| Formula | Symmetry | Functional | Result |
|---|---|---|---|
| K7SrLu2B15O30 | R32 | DFT (r2SCAN) | elastic stiffness C11 76.1 GPa; elastic stiffness C12 36.1 GPa; elastic stiffness C13 42.1 GPa; elastic stiffness C33 84.2 GPa; elastic stiffness C44 36.9 GPa; elastic stiffness C14 20.5 GPa |
| PtSbSe4 | C2/m, No. 12 | r2SCAN+rVV10 | elastic stiffness C44 27.0 GPa; elastic stiffness C55 12.8 GPa; elastic stiffness C66 10.3 GPa; elastic stiffness C15 -2.6 GPa; elastic stiffness C25 -0.6 GPa; elastic stiffness C35 -10.4 GPa |